DFT results

At the DFT-r2SCAN level, the (332)[1-10] symmetric tilt grain boundary in θ-CuAl2 (remark: may include another fault beside the boundary) shows a shortest Al-Al distance of 2.67 Å, a shortest Al-Cu distance of 2.51 Å and a shortest Cu-Cu distance of 2.40 Å.
According to rev-vdW-DF2, L12 scandium trialuminide (space group Pm-3m, #221) has a shortest Al-Al distance of 2.895 Å and a shortest Al-Sc distance of 2.895 Å.
According to DFT-r2SCAN, the Σ97 (940)[001] symmetric tilt grain boundary in fcc Al has a shortest Al-Al distance of 2.50 Å.
At the DFT-r2SCAN level, the Σ59 (7-13)[11-2] symmetric tilt grain boundary in CsCl-type IrAl shows a shortest Al-Al distance of 2.58 Å, a shortest Al-Ir distance of 2.41 Å and a shortest Ir-Ir distance of 2.51 Å.
At the DFT-r2SCAN level, the Σ33 (714)[11-2] symmetric tilt grain boundary in CsCl-type RhAl shows a shortest Al-Al distance of 2.59 Å, a shortest Al-Rh distance of 2.39 Å and a shortest Rh-Rh distance of 2.59 Å.
At the DFT-r2SCAN level, the Σ31 (651)[-111] symmetric tilt grain boundary in CsCl-type NiAl (remark: a lower structure may exist; may depend on the cell's size) shows a shortest Al-Al distance of 2.62 Å, a shortest Al-Ni distance of 2.30 Å and a shortest Ni-Ni distance of 2.51 Å.
At the DFT-r2SCAN level, the Σ59 (7-13)[11-2] symmetric tilt grain boundary in CsCl-type RuAl shows a shortest Al-Al distance of 2.55 Å, a shortest Al-Ru distance of 2.38 Å and a shortest Ru-Ru distance of 2.30 Å.